PBEsol predicts that the LiNbO3-type lithium tantalate(11-20) surface (7.7 Å film) has an average distance from each atom to its closest neighbor of 1.895 Å and a film thickness t from the outermost nuclear positions of 7.636 Å.

PBE gives a (11-20) slab of nickel zinc indium antimonide (NiZnInSb) in #156 (8.5 Å film) an average distance from each atom to its closest neighbor of 2.551 Å, a film thickness t from the outermost nuclear positions of 6.632 Å and a minimum distance between any two atoms of 2.512 Å.

PBEsol gives a (100) film of Mg4ZnO5 (about 13 Å thick ({211} on the underlying cubic axes), with Ca for the outermost Mg) an average distance from each atom to its closest neighbor of 2.051 Å, a thickness excluding van der Waals radii of 12.24 Å and a dNN between a substituted site and the rest of the film of 2.084 Å.

PBE predicts that the WC-type molybdenum mononitride(11-20) surface in #187 (10.1 Å film) has an average distance from each atom to its closest neighbor of 2.134 Å, a film thickness t from the outermost nuclear positions of 8.481 Å and a minimum distance between any two atoms of 2.078 Å.

r²SCAN gives a (010) slab of indium gallium antimonide (In2GaSb3) in #44 (13.5 Å film) an average distance from each atom to its closest neighbor of 2.730 Å, a film thickness t from the outermost nuclear positions of 11.74 Å and a minimum distance between any two atoms of 2.672 Å.

PBEsol predicts that the ordered Sn0.5Ge0.5Te(010) surface in #8 (8.6 Å film) has an average distance from each atom to its closest neighbor of 2.821 Å, a film thickness t from the outermost nuclear positions of 6.646 Å and a minimum distance between any two atoms of 2.766 Å.

PBE predicts that a (001) slab of AlTaO4 (aluminum tantalate) in #13 (4.9 Å film) has an average distance from each atom to its closest neighbor of 1.841 Å, a film thickness t from the outermost nuclear positions of 4.074 Å and a minimum distance between any two atoms of 1.823 Å.

PBE gives the (10-10) surface of InSc2N3 in P-3m1 (11.2 Å film) an average distance from each atom to its closest neighbor of 2.136 Å, a film thickness t from the outermost nuclear positions of 10.16 Å and a minimum distance between any two atoms of 1.999 Å.

PBEsol gives the half-Heusler NiHfSi(110) surface (4.0 Å film) an average distance from each atom to its closest neighbor of 2.361 Å, a film thickness t from the outermost nuclear positions of 1.983 Å and a minimum distance between any two atoms of 2.327 Å.

PBEsol gives the (100) surface of Cd3Hg2Se5 in I-4m2 (6.5 Å film) an average distance from each atom to its closest neighbor of 2.599 Å, a film thickness t from the outermost nuclear positions of 4.753 Å and a minimum distance between any two atoms of 2.580 Å.

PBEsol predicts that a (0001) film of VSi2 (about 11 Å thick, with Ti for the outermost V) (remark: doubtful) has an average distance from each atom to its closest neighbor of 2.498 Å, a thickness excluding van der Waals radii of 8.691 Å and a dNN between a substituted site and the rest of the film of 2.573 Å.

PBE gives the (100) surface of K3PtO2 in P42/mnm (6.3 Å film) an average distance from each atom to its closest neighbor of 2.253 Å, a film thickness t from the outermost nuclear positions of 4.942 Å and a minimum distance between any two atoms of 1.901 Å.

PBE+D3(BJ) gives vanadium tin sulfide (VSn3S8) in #164 (remark: doubtful: the cell's symmetry or starting geometry may have kept it from a lower structure) an average distance from each atom to its closest neighbor of 2.477 Å.

PBEsol predicts that the pyrite-type platinum dibismuthide(001) surface in #205 (10.1 Å film) has an average distance from each atom to its closest neighbor of 2.723 Å, a film thickness t from the outermost nuclear positions of 8.189 Å and a minimum distance between any two atoms of 2.710 Å.

PBEsol gives a (0001) slab of Na (sodium) in #194 (6.2 Å film) (remark: doubtful) an average distance from each atom to its closest neighbor of 3.657 Å and a minimum distance between any two atoms of 3.657 Å.

PBE gives a (11-20) slab of Al2CO (aluminum monoxycarbide) in #187 (8.7 Å film) an average distance from each atom to its closest neighbor of 1.945 Å, a film thickness t from the outermost nuclear positions of 7.191 Å and a minimum distance between any two atoms of 1.896 Å.

PBEsol predicts that a (010) slab of scandium indium aluminum nitride (ScInAlN3) in #44 (8.9 Å film) has an average distance from each atom to its closest neighbor of 2.121 Å, a film thickness t from the outermost nuclear positions of 6.839 Å and a minimum distance between any two atoms of 2.061 Å.

PBE gives the (001) surface of Ni3Al4 in C2/m (4.6 Å film) an average distance from each atom to its closest neighbor of 2.374 Å, a film thickness t from the outermost nuclear positions of 2.959 Å and a minimum distance between any two atoms of 2.362 Å.

PBEsol gives a (100) slab of ScTaO4 (scandium tantalate) in #65 (6.7 Å film) an average distance from each atom to its closest neighbor of 1.886 Å, a film thickness t from the outermost nuclear positions of 6.439 Å and a minimum distance between any two atoms of 1.777 Å.

PBE predicts that the D022 Pd3Ta(100) surface (5.9 Å film) has an average distance from each atom to its closest neighbor of 2.699 Å, a film thickness t from the outermost nuclear positions of 4.020 Å and a minimum distance between any two atoms of 2.665 Å.

PBEsol gives a (010) slab of niobium tungsten silicide (NbWSi4) in #11 (4.6 Å film) an average distance from each atom to its closest neighbor of 2.538 Å, a film thickness t from the outermost nuclear positions of 2.720 Å and a minimum distance between any two atoms of 2.515 Å.

PBE gives the ordered InSe0.5S0.5(100) surface in #31 (6.1 Å film) an average distance from each atom to its closest neighbor of 2.508 Å, a film thickness t from the outermost nuclear positions of 4.657 Å and a minimum distance between any two atoms of 2.388 Å.

PBE+D3(BJ) gives an atomically thin sheet of ReW3S6Se2 in #8 (1 layer) an average distance from each atom to its closest neighbor of 2.425 Å, a thickness excluding van der Waals radii of 3.456 Å, a lattice parameter along the a axis of 3.174 Å and a cell length b of 10.92 Å.

PBEsol gives the TiHfCSi(100) surface in #31 (6.1 Å film) an average distance from each atom to its closest neighbor of 2.012 Å, a film thickness t from the outermost nuclear positions of 4.723 Å and a minimum distance between any two atoms of 1.887 Å.